Crystal, Symmetry, Case, Functional, Result
Pt3PdGe2Si2, "Pm, no. 6", uniaxial strain ∥ [100]: -0.8%, PET-OMAD-S (machine-learned potential), V/N 15.4 Å³ per atom
YLuAl2O6, "P-3m1, no. 164", "under biaxial strain of -3.6% in the (0001) plane, other dimensions fixed", PBEsol, average distance from each atom to its closest neighbor 1.889 angstrom; smallest first-neighbour distance of lutetium 2.143 angstrom; distance from lutetium to the furthest atom in its first coordination sphere 2.143 angstrom